Simulation summary

1. CuBe2P2N5 (C2): HSE calculated lowest direct bandgap 3.68 eV
2. Cu2ZnMn(AsO4)2 (C2/m): HSE calculated lowest direct bandgap 1.76 eV, crystallographic density D_x 5.43 g cm⁻³, energy relative to competing phases 61 meV per atom
3. CuFe2O2F4 (P4_2nm): r2SCAN+U calculated lowest direct bandgap 2.32 eV
4. Ag(BF4)F (P4/n): HSE calculated lowest direct bandgap 2.88 eV
5. CsK6NaGe4Si4 (Pbca): HSE calculated lowest direct bandgap 2.22 eV, calculated band gap in the presence of spin-orbit coupling 2.20 eV
6. Tl2SiTeO6 (P-31c): HSE calculated lowest direct bandgap 3.31 eV
7. Mn2HfSe4 (Cmmm): HSE calculated lowest direct bandgap 1.81 eV
8. RaBaSiO4 (Pnma): HSE calculated lowest direct bandgap 6.16 eV
9. PtGeF6 (Fm-3m): HSE calculated lowest direct bandgap 3.27 eV
10. FeScAlCrTe6 (Cm): r2SCAN+rVV10 calculated lowest direct bandgap 0.58 eV
11. Sr2TeO5 (C2/c): r²SCAN calculated lowest direct bandgap 3.26 eV
12. InGa3S6 (P1): r2SCAN+rVV10 calculated lowest direct bandgap 2.12 eV
13. KFeCrV2O8(OH) (P2_1/m): HSE calculated lowest direct bandgap 2.37 eV
14. BaFe2O4 (R-3m): HSE calculated lowest direct bandgap 3.27 eV
15. NdFeO3 (Pnma): r2SCAN+U (remark: 4f levels left out) calculated lowest direct bandgap 2.69 eV [lab value: optical gap 2.06 eV (orthorhombic)]
16. Bi2CoO5 (P1): r2SCAN+U+rVV10 calculated lowest direct bandgap 1.02 eV
17. Sr3Al2P4 (C2/c): HSE calculated lowest direct bandgap 1.97 eV
18. K2ZnSn (Cmcm): HSE calculated lowest direct bandgap 0.95 eV, calculated band gap in the presence of spin-orbit coupling 0.60 eV
19. Bi4Te5 (P-3m1): HSE06+D3 calculated lowest direct bandgap 0.08 eV, crystallographic density D_x 8.38 g cm⁻³
20. Cs2ZnSn (Cmcm): HSE calculated lowest direct bandgap 1.07 eV, calculated band gap in the presence of spin-orbit coupling 1.07 eV
21. CuZr2MoN4 (Cm), non-spin-polarized: r²SCAN calculated lowest direct bandgap 0.47 eV
22. CaMg3Te4 (P4/mmm): HSE calculated lowest direct bandgap 1.38 eV, calculated band gap in the presence of spin-orbit coupling 0.60 eV
23. Ga2SbAs (I-42d): HSE calculated lowest direct bandgap 1.07 eV [lab value: GaAs0.5Sb0.5 (alloy, F-43m): band gap 0.81 eV]
24. BaIrO5 (P-1): HSE calculated lowest direct bandgap 1.53 eV